Calculated properties

At the rev-vdW-DF2//r²SCAN+rVV10 level, the reaction Al* + 3 F* + C2H6(g) → Al vacancy + AlF2(C2H5)(g) + HF(g) at a top Al atom (originally bonded to 5 F) on α-AlF3(01-12) (CN = 5 site) (1.92 nm² surface cell) (remark: r2SCAN+rVV10 missed its lab check on which materials etch) shows a net reaction energy per atom removed of 6.52 eV.